Computed values

When the (010) face of orthorhombic Rb2AgTaS4 (#70) (film 10.1 angstroms in thickness) is calculated with PBEsol, the ionization potential is 4.87 eV.

When the (10-10) surface of Sc2GeSe (R-3m) (6.6 Å film) is calculated with BEEF-vdW (remark: doubtful: it includes the strain energy of another functional's geometry), the surface energy is 1.43 J/m².

We ran LDA on the (100) face of tetragonal Pt3In (#139) (film 6.1 angstroms in thickness) and found that its surface energy is 2.01 J/m².

When the neutral point defect V_{N} (next to 2 Ta) in orthorhombic La2TaN3O (#71) (pure-element reservoirs, 35-atom supercell) is calculated with AM05 (remark: doubtful: it includes the strain energy of another functional's geometry), the defect formation energy is 2.49 eV.

When Ge substituting for Bi (8-fold site) in MgLa3Bi5 (P63/mcm) (1 in 20) is calculated with r²SCAN, the substitution energy is 0.87 eV.

When the (100) surface of YNi2B2C (I4/mmm) (5.3 Å film) is calculated with LDA, the work function is 4.27 eV.

We ran r²SCAN on the neutral point defect V_{Zn} (site 3 of 3) in tetragonal Sr2Zn4AlGe3 (#115) (pure-element reservoirs, 30-atom supercell) and found that its defect formation energy is 0.83 eV.

We ran HSE06 on a (110) surface slab of Zr2PdAl (t ≈ 11 Å, outermost Al atoms replaced with In) and found that its computed band gap is 0.00 eV.

When the neutral point defect V_{N} (site 1 of 3) in monoclinic In4N3P (#6) (pure-element reservoirs, 32-atom supercell) is calculated with PBEsol, the defect formation energy is 0.85 eV.

We ran HSE06 on Z-phase TaCrN and found that its density of states within about 0.2 eV of the Fermi level is 0.251 states/eV per atom.

When vanadium on the Si site in orthorhombic silicon disulfide (#72) (site fraction 1/12) is calculated with GAM, the net spin moment of the cell is 0.999 μB and the largest spin moment on one atom is 1.152 μB.

We ran vdW-DF-C09 on monoclinic CsRbLiSb (#11) and found that its mean electron mass is 0.16 electron masses.

We ran r2SCAN+D3(BJ)-ATM+SOC on the neutral point defect La_{i} in trigonal La2Cu6P3 (#157) (pure-element reservoirs, 33-atom supercell) (remark: doubtful: it includes the strain energy of another functional's geometry) and found that its defect formation energy is 3.29 eV.

We ran PBEsol+DMFT on a neutral Al vacancy (site 4 of 6) in CoAl11 (P-3m1) (48-atom cell) and found that its largest lasting moment of a d shell in the paramagnet is 0.344 μB and its largest instantaneous moment of a d shell is 1.372 μB.

When tetragonal CaPt2GeSi (#129) is calculated with HSE06, the computed band gap is 0.00 eV.

We ran r²SCAN on the (010) face of monoclinic Y6Bi3TeSe2 (#12) (film 19.2 angstroms in thickness) and found that its computed band gap is 0.00 eV.